First-principles data

DFT (r2SCAN) gives Nb₅Se₄ (I4/m) a volumetric mass density of 7.60 g/cm3, an E_compound − E_competing phases of 12 meV/atom, an E_coh of 5.50 eV atom⁻¹ and an electronic DOS g(E_F) of 0.53 per eV per atom.

DFT (r2SCAN) gives NbTmSi (P4/nmm) a volumetric mass density of 7.98 g/cm3, an E_compound − E_competing phases of -33 meV/atom and an electronic DOS g(E_F) of 0.39 per eV per atom.

DFT (r2SCAN) gives Ni3Al15Ge4 (Im-3m) an enthalpy of formation of -0.21 eV atom⁻¹.

RPBE gives a (111) slab of Sn₂Co₂₁B₆ (Fm-3m) (slab: large) a RPBE-calculated adsorption energy E_ads for H₂O of -0.36 eV.